First-principles data

Si: the Si(001) surface with 1 Cl, 1 Ge and 3 Si added, structure 88eeab
functional: our DFT code (PBEsol)
relative energy (starting structure = 0): -0.37 eV

3C-SiC, doped with 10^20.4 cm⁻³ Al, grown at 2000 °C with anion share 1 and 10^−1 bar of hydrogen, annealed at 1200 °C
functional: VASP (PBEsol with hybrid band edges)
remark: hydrogen from H2 or its compound with the anion, whichever gives it the lower chemical potential; in holes, at the solubility limit
common logarithm of the doping limit per cubic centimetre: 19.99

yttrium actinium sulfide YAcS2 (R-3m, rhombohedral)
functional: PBEsol, harmonic
lowest Γ-point optical phonon frequency (PBEsol, negative if imaginary): 67 cm^-1
highest Γ-point phonon frequency without LO-TO splitting (PBEsol): 280 cm^-1
PBEsol frequency of the softest cell-doubling mode (negative values denote imaginary modes): 35 cm^-1
PBEsol frequency of the most unstable phonon mode (negative, or 0 if no mode is unstable): 0 cm^-1
maximum phonon frequency (PBEsol): 281 cm^-1
centroid of the PBEsol phonon density of states: 179 cm^-1

wurtzite gallium nitride (P63mc, hexagonal)
functional: the study of doping limits (r²SCAN, against HSE06's band edges)
n-type doping limit (E_CBM − EF): -1.29 eV
p-type doping limit relative to the valence band maximum: 0.07 eV

erbium cobalt germanide ErCoGe2 (Cmcm, orthorhombic)
functional: r²SCAN
crystallographic density Dx: 9.00 g cm⁻³
E_compound − E_competing phases: 24 meV atom⁻¹
DOS at EF: 0.41 per eV per atom

ordered Mg0.75Zn0.25O (Pm-3m, cubic)
functional: r²SCAN
formation energy: -2.62 eV/atom

lithium yttrium iodide (Li3YI6) (C2/m, monoclinic), Te_I
functional: r²SCAN+rVV10, against HSE06's band edges
donor CTL below the CB minimum: 2.99 eV
acceptor charge transition level referenced to the VBM: 1.51 eV
deepest defect energy level (above the VBM or below the CBM, whichever is closer): 1.51 eV

Br|Ge3Si2|Br at −1.5% strain with 20×10¹² electrons per cm²
functional: our DFT code (LDA, charged gate)
energy-gap Stark shift: 162 meV
capacitive equivalent thickness: 1.56 nm

magnesium aluminum phosphide Mg3AlP3 (P2/m, monoclinic)
functional: r²SCAN
formation energy: -0.75 eV/atom

B2 YAu (111) (Pm-3m, cubic)
functional: PBE
specific surface energy: 1.06 J/m^2

zinc-doped BAs with a dopant concentration of 10^17.15 cm⁻³, annealed at 700 °C after growth at 900 °C, an anion share of 0 and a hydrogen partial pressure of 10^−1 bar
functional: VASP (PBEsol)
remark: an upper limit
log10 of the compensating charge concentration in cm⁻³: 12

1.1-micron-thick GaAs with 1E15/cm³ doping
functional: PBEsol
formation energy relative to the binaries: 0.0 meV atom⁻¹

ThRhAs (Pnma)
functional: PBEsol
volume: 20.2 Å3/atom

lithium zirconium telluride LiZr2Te3 (P63/mmc, hexagonal)
functional: r²SCAN+rVV10
volume: 24.4 Å3/atom

As2O3 (Pna21)
functional: DD-r²SCANH with spin-orbit coupling
computed E_gap: 6.05 eV
measured: As2O3 (phase not stated): band gap 4.0 eV (approximate value)

lithium antimonate (LiSbO3) (Fddd, orthorhombic)
functional: r²SCAN
crystallographic density Dx: 5.07 g cm⁻³
E_compound − E_competing phases: 18 meV atom⁻¹
crystal binding energy relative to isolated atoms: 4.36 eV/atom

diamond (C) crystal grown at a temperature of 1700 °C with 10^18.65 boron atoms per cubic centimeter
functional: VASP (PBEsol with hybrid band edges)
log10 hole carrier concentration (cm-3): 16.26
log10 concentration at the solubility limit (at./cm³): 19.76
thermodynamic supersaturation: -0.761 eV

Pt-In compound Pt3In4 (C2/m, monoclinic)
functional: r²SCAN
crystallographic density Dx: 11.92 g cm⁻³
E_compound − E_competing phases: 96 meV atom⁻¹
crystal binding energy relative to isolated atoms: 4.33 eV/atom
DOS at EF: 0.35 per eV per atom

CaCoAlO4 (P21/m)
functional: r²SCAN
volume: 10.7 Å3/atom

delafossite-type NdCuO2, O_i
functional: r²SCAN
remark: 4f moments left out
O binding energy (one added atom): 0.96 eV
V(host + one O atom) − V(host): -3.3 Å³
change in total magnetic moment of the cell on adding one O atom: 0.00 Bohr magnetons

Pb3ZnGe3Si2O14 (P321)
functional: r²SCAN
crystallographic density Dx: 6.48 g cm⁻³
E_compound − E_competing phases: 33 meV atom⁻¹
crystal binding energy relative to isolated atoms: 5.05 eV/atom

chalcopyrite CuBSe2
functional: r²SCAN
crystallographic density Dx: 5.71 g cm⁻³
E_compound − E_competing phases: 42 meV atom⁻¹
crystal binding energy relative to isolated atoms: 3.97 eV/atom

marcasite-type ruthenium diphosphide (Pnnm, orthorhombic)
functional: r²SCAN
crystallographic density Dx: 6.19 g cm⁻³
E_compound − E_competing phases: -76 meV atom⁻¹
crystal binding energy relative to isolated atoms: 5.05 eV/atom
measured: density 6.256 g/cm³ (loellingite, 298 K)

BaGaSnH (P3m1)
functional: r²SCAN
total magnetic moment per atom: 0.00 μ_B/atom

Th5GeS4 (I4/mmm), (112) surface
functional: PBE
specific surface energy: 0.95 J/m^2

lanthanum copper bismuth arsenide LaCuBiAs (P4/nmm, tetragonal), (102) slab
functional: learned potential, on a structure that it relaxed and DFT didn't
E_ads(H) from an ML potential on its own relaxed geometry without DFT relaxation: -0.24 eV
MLIP adsorption energy of CH3 at the MLIP-relaxed geometry, without DFT relaxation: 0.41 eV
H adsorption energy minus CH3 adsorption energy from a machine-learned potential (geometry optimised with that potential, not DFT): -0.65 eV

NdRhIn2 (Cmcm)
functional: r²SCAN
volume: 22.6 Å3/atom

Ge2 Li6 O9 Sn1 (C2, monoclinic)
functional: r²SCAN
total magnetic moment per atom: 0.00 μ_B/atom

gold phosphide Au3P2 (R-3m, rhombohedral), (10-11) slab
functional: RPBE
energy of oxygen adsorption with the revised Perdew–Burke–Ernzerhof (RPBE) functional: 0.51 eV
energy of sulfur adsorption with the revised Perdew–Burke–Ernzerhof (RPBE) functional: -0.32 eV
RPBE adsorption energy difference E_ads(O) − E_ads(S): 0.82 eV

H–Si(O)(O)–CH2–Si–H dimer structure (ε = +0.5%)
functional: VASP (PBE, half hole)
ΔEB(Si 2p) of the left atom: 2.88 eV
right-atom Si 2p core level shift: 0.77 eV

OsB (P63/mmc)
functional: PBE
computed E_gap: 0.00 eV

CaNi3 (R-3m), (0001) surface
functional: PET-MAD (on structures that it relaxed, not DFT)
dissociative adsorption barrier of gas-phase N2 (MLIP, on MLIP-relaxed structures): 0.00 eV
activation energy for N2* dissociation (ML potential energies and geometries): 1.15 eV